Simulation summary

When the (001) surface of Gd$_{2}$ZrO$_{5}$ (space group Cmcm, No. 63) (10.9-Å-thick slab) is calculated with r2SCAN (remark: doubtful: it includes the strain energy of another functional's geometry), the surface energy is 1.3 J/m2.
When the (111) surface of Cs$_{2}$MnBr$_{6}$ (space group Fm$\bar{3}$m, No. 225) (12.2-Å-thick slab) is calculated with r2SCAN, the electron affinity is 5.4 eV.
When Mg7In (space group C2/m) is calculated with r2SCAN, the density of states within about 0.4 eV of the Fermi level is 0.384 states/eV per atom.
We ran HSE06 on the (110) surface of Au$_{2}$CuSn$_{4}$ (space group C2/m, No. 12) (11.6-Å-thick slab) and found that its density of states within about 0.2 eV of the Fermi level is 0.346 states/eV per atom.
We ran PBEsol on a (110) thin film of Hf$_{3}$RuPd$_{2}$ (thickness t ≈ 9 Å) and found that its lattice constant a is 4.513 Å, its lattice constant b is 10.20 Å, its mean distance to the nearest neighbour is 2.708 Å and its height between the outermost atoms is 6.975 Å.
When Fe6Co5NiPt2 (space group Amm2) is calculated with PBEsol, the density is 11.03 g/cm³, the mean distance to the nearest neighbour is 2.430 Å, the lattice constant a is 3.943 Å, the lattice constant b is 3.943 Å, the lattice constant c is 20.89 Å and the mean distance from Co to its 8 nearest neighbours is 2.458 Å.
We ran r2SCAN on the (010) surface of Sr$_{2}$CuGe$_{2}$ (space group C2/m, No. 12) (8.7-Å-thick slab) and found that its calculated band gap is 0.0 eV.
When SnSi$_{15}$ (space group Pmm2, No. 25) is calculated with GW (G0W0@HSE06), the calculated widest gap near the Fermi level is 0.856 eV and the calculated gap between filled and empty levels is 0.856 eV.